First-principles data

Calculations on a neutral Cl vacancy in a sheet of RuTlOCl4 (28-atom cell) with HSE06 yield a density of states within about 0.4 eV of the Fermi level of 0.326 states/eV per atom.

Calculations on Sc8Ge3BiTe4 (R-3m) with r2SCAN+SOC yield a density of states within about 0.4 eV of the Fermi level of 0.260 states/eV per atom.

Calculations on the point defect Sc_Sb in rhombohedral Sb (3.12% Sc doping) with AM05 yield a density of states within about 0.4 eV of the Fermi level of 0.246 states/eV per atom.

With PBEsol, we obtain for the point defect Cu_Mg in antiperovskite MgCo3C (Pm-3m) (25% Cu doping) a density of states within about 0.4 eV of the Fermi level of 1.070 states/eV per atom, a spin polarisation near the Fermi level of -33.00 %, a net spin moment of the cell of 4.999 μB and a largest spin moment on one atom of 0.448 μB.

Calculations on the point defect Ni_Zn in RhZnSn (F-43m) (substituted fraction x = 1/8) with r2SCAN+rVV10 yield a density of states within about 0.4 eV of the Fermi level of 0.497 states/eV per atom.

Calculations on the point defect O_i× in AuCuSi (F-43m) (24-atom supercell) with r2SCAN+D3(BJ) yield a density of states within about 0.4 eV of the Fermi level of 0.316 states/eV per atom.

Calculations on the point defect N_C in Mn2ZnC (P63/mmc) (25% N doping) with LDA yield a density of states within about 0.4 eV of the Fermi level of 0.568 states/eV per atom, a spin polarisation near the Fermi level of -10.75 %, a net spin moment of the cell of 15.88 μB and a largest spin moment on one atom of 2.182 μB.

With MS1, we obtain for NbPdSi (Pnma) a density of states within about 0.4 eV of the Fermi level of 0.537 states/eV per atom.

With TM, we obtain for Ag2GaSnSe4 (I-4) a density of states within about 0.4 eV of the Fermi level of 0.309 states/eV per atom.

With r2SCAN, we obtain for the point defect Ge_Ti× (14-fold site) in Ti5Ge3 (Fmmm) (32-atom supercell) a density of states within about 0.4 eV of the Fermi level of 0.859 states/eV per atom.

Calculations on Pd substituting for Ru in YRuIrSi2 (I-4m2) (11.1% Pd) with HSE06 yield a density of states within about 0.4 eV of the Fermi level of 0.271 states/eV per atom.

With PBEsol, we obtain for TaPt9Ga2 (P4/mmm) a density of states within about 0.4 eV of the Fermi level of 0.414 states/eV per atom.

Calculations on the point defect La_i× in La8SiSb5 (I-4) (28-atom supercell) with r2SCAN yield a density of states within about 0.4 eV of the Fermi level of 0.834 states/eV per atom.

With LDA, we obtain for the point defect Te_As (site 3 of 3) in Al5BN3As3 (P3m1) (substituted fraction x = 1/12) a density of states within about 0.4 eV of the Fermi level of 0.137 states/eV per atom.

With HSE06, we obtain for Zr2AgS4 (I41/amd) a density of states within about 0.4 eV of the Fermi level of 0.345 states/eV per atom.

Calculations on the point defect Au_Pt in BaCaPtAl (R3m) (14.3% Au doping) with HSE06 yield a density of states within about 0.4 eV of the Fermi level of 0.746 states/eV per atom.